Calculated properties

r2SCAN gives a threefold-coordinated N with a dangling bond (bonded to three Ga) near Si₃N₄/GaN interfaces on polar GaN faces (N-face GaN(000-1)/Si₃N₄, interface no. 2, 1.1 Å on the GaN side) (remark: one site in one model; the same calculation in HSE06 failed its lab check on Si and SiC) a transition level above valence band of GaN (0/-1) of 0.87 eV.
TASK predicts that V_O near the SiO₂/GaN interface on the polar faces of GaN (SiO₂/GaN interface #1 (Ga-polar, (0001)), 3.6 Å on the amorphous SiO₂ side, bonded to 2 Si) (remark: one site in one model; a nearby site is lower; a lower state of another sort isn't counted; not converged with the cell's size; the same calculation in HSE06 missed its lab check) has a transition level above valence band of GaN (+2/0) of 1.99 eV.
HSE06 predicts that an N vacancy near the interface of Al2O3 on GaN(0001) (6.1 Å into the GaN from interface 2, the N face, (000-1), of GaN against Al2O3, at a site bonded to 4 Ga) (remark: one site in one model; a metastable level; not converged with the cell's size; this method missed its lab check) has a transition level above valence band of GaN (+3/+2) of 0.80 eV, a transition level below conduction band of GaN (+3/+2) of 2.41 eV, a transition level above valence band of amorphous Al2O3 (+3/+2) of 2.29 eV and a transition level below conduction band of amorphous Al2O3 (+3/+2) of 3.14 eV.
HSE06 gives a single nitrogen vacancy near the interface of fully strained Al₀.₂₅Ga₀.₇₅N on (0001)-oriented GaN (depth 6.2 Å in GaN, interface 2 = N-polar (000-1) GaN meeting Al₀.₂₅Ga₀.₇₅N, 4 Ga nearest neighbours) (remark: one site in one model; a metastable level; this method missed its lab check) a transition level above valence band of GaN (+3/+2) of 0.49 eV, a transition level below conduction band of GaN (+3/+2) of 2.72 eV, a transition level above valence band of Al0.25Ga0.75N (+3/+2) of 0.65 eV, a transition level below conduction band of Al0.25Ga0.75N (+3/+2) of 3.06 eV, a transition level above valence band of GaN (+2/+1) of 0.40 eV and a transition level below conduction band of GaN (+2/+1) of 2.81 eV.
HSE06 predicts that an N DB with three Ga back bonds near the HfO₂/(0001) GaN interface (N-face GaN(000-1)/HfO₂, interface no. 2, 1.3 Å on the GaN side) (remark: one site in one model; a metastable level; this method failed its lab check on Si and SiC) has a transition level above valence band of GaN (0/-1) of 1.48 eV, a transition level below conduction band of GaN (0/-1) of 1.73 eV, a transition level above valence band of amorphous HfO2 (0/-1) of 2.16 eV and a transition level below conduction band of amorphous HfO2 (0/-1) of 3.40 eV.
TASK gives an H interstitial near the Al₂SiO₅/GaN(0001) interface (5.1 Å into the GaN from interface 2, the N face, (000-1), of GaN against Al2SiO5, bonded to 1 Ga + 1 N at charge +1, bonded to 3 Ga at charge -1) (remark: one site in one model; the same calculation in HSE06 missed its lab check) a transition level above valence band of GaN (+1/-1) of 2.32 eV.
r2SCAN gives a near-interface interstitial H atom in the pseudomorphic Al₀.₅Ga₀.₅N-on-GaN(0001) stack (2.4 Å into the Al0.5Ga0.5N from interface 1, the Ga face, (0001), of GaN against Al0.5Ga0.5N, bonded to 1 N at charge +1, bonded to 2 Al + 1 Ga at charge -1) (remark: one site in one model; its depth differs with its charge; the same calculation in HSE06 missed its lab check) a transition level above valence band of GaN (+1/-1) of 2.19 eV.